Simulation summary

compound & space group & method & result \\
\hline
tetragonal BaCu$_{3}$Si & P4/nmm & r2SCAN & imaginary dielectric function ε$_{2}$ (interband only) at 0.5 eV 22; imaginary dielectric function ε$_{2}$ (interband only) at 0.75 eV 13; imaginary dielectric function ε$_{2}$ (interband only) at 1 eV 12; imaginary dielectric function ε$_{2}$ (interband only) at 1.25 eV 20; imaginary dielectric function ε$_{2}$ (interband only) at 1.5 eV 18; imaginary dielectric function ε$_{2}$ (interband only) at 2 eV 15 \\
tetragonal Mn$_{2}$CoInN & P4/mmm & r2SCAN & imaginary dielectric function ε$_{2}$ (interband only) at 3 eV 14; imaginary dielectric function ε$_{2}$ (interband only) at 5 eV 7.7 \\
Mg2Pd2Bi & P4/mbm & r2SCAN & imaginary dielectric function ε$_{2}$ (interband only) at 0.5 eV 39; imaginary dielectric function ε$_{2}$ (interband only) at 0.75 eV 42; imaginary dielectric function ε$_{2}$ (interband only) at 1 eV 70; imaginary dielectric function ε$_{2}$ (interband only) at 1.25 eV 36; imaginary dielectric function ε$_{2}$ (interband only) at 1.5 eV 28; imaginary dielectric function ε$_{2}$ (interband only) at 2 eV 17 \\
tetragonal Cu$_{3}$Ag$_{5}$ & P4mm & r2SCAN & imaginary dielectric function ε$_{2}$ (interband only) at 3 eV 4.7; imaginary dielectric function ε$_{2}$ (interband only) at 5 eV 4.1 \\
tetragonal Pd$_{7}$SnAs$_{2}$Te$_{2}$ & I4/mmm & r2SCAN & imaginary dielectric function ε$_{2}$ (interband only) at 0.5 eV 35; imaginary dielectric function ε$_{2}$ (interband only) at 0.75 eV 42; imaginary dielectric function ε$_{2}$ (interband only) at 1 eV 45; imaginary dielectric function ε$_{2}$ (interband only) at 1.25 eV 46; imaginary dielectric function ε$_{2}$ (interband only) at 1.5 eV 39; imaginary dielectric function ε$_{2}$ (interband only) at 2 eV 22 \\
rhombohedral La$_{8}$Ge$_{3}$Se$_{4}$S & R$\bar{3}$m & r2SCAN+rVV10 & imaginary dielectric function ε$_{2}$ (interband only) at 3 eV 6.5; imaginary dielectric function ε$_{2}$ (interband only) at 5 eV 7.1 \\
La2PdPt3Si4 & P-4m2 & r2SCAN & imaginary dielectric function ε$_{2}$ (interband only) at 0.5 eV 56; imaginary dielectric function ε$_{2}$ (interband only) at 0.75 eV 43; imaginary dielectric function ε$_{2}$ (interband only) at 1 eV 34; imaginary dielectric function ε$_{2}$ (interband only) at 1.25 eV 21; imaginary dielectric function ε$_{2}$ (interband only) at 1.5 eV 15; imaginary dielectric function ε$_{2}$ (interband only) at 2 eV 11 \\
La2Pd3GaSn4 & P-4m2 & r2SCAN & imaginary dielectric function ε$_{2}$ (interband only) at 0.5 eV 52; imaginary dielectric function ε$_{2}$ (interband only) at 0.75 eV 25; imaginary dielectric function ε$_{2}$ (interband only) at 1 eV 22; imaginary dielectric function ε$_{2}$ (interband only) at 1.25 eV 20; imaginary dielectric function ε$_{2}$ (interband only) at 1.5 eV 20; imaginary dielectric function ε$_{2}$ (interband only) at 2 eV 18 \\
trigonal Y$_{2}$ScP$_{3}$ & P$\bar{3}$m1 & r2SCAN & imaginary dielectric function ε$_{2}$ (interband only) at 3 eV 9.8; imaginary dielectric function ε$_{2}$ (interband only) at 5 eV 8.0 \\
NdPdAs & P63/mmc & r2SCAN & imaginary dielectric function ε$_{2}$ (interband only) at 3 eV 9.6; imaginary dielectric function ε$_{2}$ (interband only) at 5 eV 8.4 \\
ScIrCuSi2 & I-4m2 & r2SCAN & imaginary dielectric function ε$_{2}$ (interband only) at 0.5 eV 64; imaginary dielectric function ε$_{2}$ (interband only) at 0.75 eV 54; imaginary dielectric function ε$_{2}$ (interband only) at 1 eV 38; imaginary dielectric function ε$_{2}$ (interband only) at 1.25 eV 25; imaginary dielectric function ε$_{2}$ (interband only) at 1.5 eV 20; imaginary dielectric function ε$_{2}$ (interband only) at 2 eV 16 \\
monoclinic Ca$_{3}$LaRh & C2/m & r2SCAN & imaginary dielectric function ε$_{2}$ (interband only) at 3 eV 6.4; imaginary dielectric function ε$_{2}$ (interband only) at 5 eV 3.7 \\
hexagonal Sc$_{3}$In & - & r2SCAN & imaginary dielectric function ε$_{2}$ (interband only) at 3 eV 11; imaginary dielectric function ε$_{2}$ (interband only) at 5 eV 8.6 \\
monoclinic ScAg$_{2}$Zn$_{2}$ & Cm & r2SCAN & imaginary dielectric function ε$_{2}$ (interband only) at 3 eV 12; imaginary dielectric function ε$_{2}$ (interband only) at 5 eV 7.0 \\
tetragonal La$_{2}$Ir$_{4}$ZnSb$_{3}$ & P$\bar{4}$m2 & r2SCAN & imaginary dielectric function ε$_{2}$ (interband only) at 3 eV 12; imaginary dielectric function ε$_{2}$ (interband only) at 5 eV 8.9 \\
SrCaAl2 & Amm2 & r2SCAN & imaginary dielectric function ε$_{2}$ (interband only) at 3 eV 6.4; imaginary dielectric function ε$_{2}$ (interband only) at 5 eV 4.9 \\
orthorhombic Ta$_{6}$Mo$_{5}$Pd & Immm & r2SCAN & imaginary dielectric function ε$_{2}$ (interband only) at 0.5 eV 122; imaginary dielectric function ε$_{2}$ (interband only) at 0.75 eV 71; imaginary dielectric function ε$_{2}$ (interband only) at 1 eV 46; imaginary dielectric function ε$_{2}$ (interband only) at 1.25 eV 43; imaginary dielectric function ε$_{2}$ (interband only) at 1.5 eV 38; imaginary dielectric function ε$_{2}$ (interband only) at 2 eV 29 \\
monoclinic La$_{3}$Au$_{2}$O & C2/c & r2SCAN & imaginary dielectric function ε$_{2}$ (interband only) at 0.5 eV 72; imaginary dielectric function ε$_{2}$ (interband only) at 0.75 eV 45; imaginary dielectric function ε$_{2}$ (interband only) at 1 eV 31; imaginary dielectric function ε$_{2}$ (interband only) at 1.25 eV 21; imaginary dielectric function ε$_{2}$ (interband only) at 1.5 eV 15; imaginary dielectric function ε$_{2}$ (interband only) at 2 eV 9.3 \\
tetragonal HgS & P4$_{2}$/mnm & r2SCAN+rVV10 & imaginary dielectric function ε$_{2}$ (interband only) at 3 eV 5.0; imaginary dielectric function ε$_{2}$ (interband only) at 5 eV 6.8 \\
Sc6Os7Al16 & Fm-3m & r2SCAN & imaginary dielectric function ε$_{2}$ (interband only) at 0.5 eV 41; imaginary dielectric function ε$_{2}$ (interband only) at 0.75 eV 51; imaginary dielectric function ε$_{2}$ (interband only) at 1 eV 38; imaginary dielectric function ε$_{2}$ (interband only) at 1.25 eV 36; imaginary dielectric function ε$_{2}$ (interband only) at 1.5 eV 28; imaginary dielectric function ε$_{2}$ (interband only) at 2 eV 16 \\
Cu5Au2Si & I4/mmm & r2SCAN & imaginary dielectric function ε$_{2}$ (interband only) at 0.5 eV 84; imaginary dielectric function ε$_{2}$ (interband only) at 0.75 eV 35; imaginary dielectric function ε$_{2}$ (interband only) at 1 eV 23; imaginary dielectric function ε$_{2}$ (interband only) at 1.25 eV 14; imaginary dielectric function ε$_{2}$ (interband only) at 1.5 eV 15; imaginary dielectric function ε$_{2}$ (interband only) at 2 eV 11 \\
tetragonal CaGaSn$_{2}$ & I4/mmm & r2SCAN & imaginary dielectric function ε$_{2}$ (interband only) at 3 eV 12; imaginary dielectric function ε$_{2}$ (interband only) at 5 eV 3.9 \\
tetragonal SrCaSbF$_{2}$ & I4mm & r2SCAN & imaginary dielectric function ε$_{2}$ (interband only) at 3 eV 0.06; imaginary dielectric function ε$_{2}$ (interband only) at 5 eV 7.3 \\
monoclinic Au$_{6}$ZnGa$_{2}$ & C2/m & r2SCAN & imaginary dielectric function ε$_{2}$ (interband only) at 3 eV 6.3; imaginary dielectric function ε$_{2}$ (interband only) at 5 eV 4.5 \\
cubic Au$_{2}$PdIn & F$\bar{4}$3m & r2SCAN & imaginary dielectric function ε$_{2}$ (interband only) at 0.5 eV 24; imaginary dielectric function ε$_{2}$ (interband only) at 0.75 eV 6.2; imaginary dielectric function ε$_{2}$ (interband only) at 1 eV 2.2; imaginary dielectric function ε$_{2}$ (interband only) at 1.25 eV 1.1; imaginary dielectric function ε$_{2}$ (interband only) at 1.5 eV 0.71; imaginary dielectric function ε$_{2}$ (interband only) at 2 eV 2.5 \\
tetragonal Rh$_{2}$NbGa & I4/mmm & r2SCAN & imaginary dielectric function ε$_{2}$ (interband only) at 0.5 eV 48; imaginary dielectric function ε$_{2}$ (interband only) at 0.75 eV 36; imaginary dielectric function ε$_{2}$ (interband only) at 1 eV 26; imaginary dielectric function ε$_{2}$ (interband only) at 1.25 eV 24; imaginary dielectric function ε$_{2}$ (interband only) at 1.5 eV 24; imaginary dielectric function ε$_{2}$ (interband only) at 2 eV 24 \\
tetragonal Ba$_{5}$Zn$_{3}$ & P4/mmm & r2SCAN+rVV10 & imaginary dielectric function ε$_{2}$ (interband only) at 0.5 eV 30; imaginary dielectric function ε$_{2}$ (interband only) at 0.75 eV 32; imaginary dielectric function ε$_{2}$ (interband only) at 1 eV 27; imaginary dielectric function ε$_{2}$ (interband only) at 1.25 eV 19; imaginary dielectric function ε$_{2}$ (interband only) at 1.5 eV 17; imaginary dielectric function ε$_{2}$ (interband only) at 2 eV 9.2 \\
tetragonal TiW$_{2}$ & I4/mmm & r2SCAN & imaginary dielectric function ε$_{2}$ (interband only) at 3 eV 21; imaginary dielectric function ε$_{2}$ (interband only) at 5 eV 24 \\
tetragonal Sc$_{4}$Co$_{3}$Al$_{16}$ & P4/mmm & r2SCAN & imaginary dielectric function ε$_{2}$ (interband only) at 0.5 eV 41; imaginary dielectric function ε$_{2}$ (interband only) at 0.75 eV 39; imaginary dielectric function ε$_{2}$ (interband only) at 1 eV 40; imaginary dielectric function ε$_{2}$ (interband only) at 1.25 eV 31; imaginary dielectric function ε$_{2}$ (interband only) at 1.5 eV 28; imaginary dielectric function ε$_{2}$ (interband only) at 2 eV 25 \\
HfTiCoIr & F-43m & r2SCAN & imaginary dielectric function ε$_{2}$ (interband only) at 0.5 eV 47; imaginary dielectric function ε$_{2}$ (interband only) at 0.75 eV 31; imaginary dielectric function ε$_{2}$ (interband only) at 1 eV 27; imaginary dielectric function ε$_{2}$ (interband only) at 1.25 eV 27; imaginary dielectric function ε$_{2}$ (interband only) at 1.5 eV 18; imaginary dielectric function ε$_{2}$ (interband only) at 2 eV 14 \\
monoclinic ScHf$_{3}$Pt$_{4}$ & Pm & r2SCAN & imaginary dielectric function ε$_{2}$ (interband only) at 3 eV 13; imaginary dielectric function ε$_{2}$ (interband only) at 5 eV 11 \\
orthorhombic Ca$_{4}$PtAu$_{3}$ & Pmm2 & r2SCAN & imaginary dielectric function ε$_{2}$ (interband only) at 0.5 eV 24; imaginary dielectric function ε$_{2}$ (interband only) at 0.75 eV 17; imaginary dielectric function ε$_{2}$ (interband only) at 1 eV 21; imaginary dielectric function ε$_{2}$ (interband only) at 1.25 eV 15; imaginary dielectric function ε$_{2}$ (interband only) at 1.5 eV 11; imaginary dielectric function ε$_{2}$ (interband only) at 2 eV 10 \\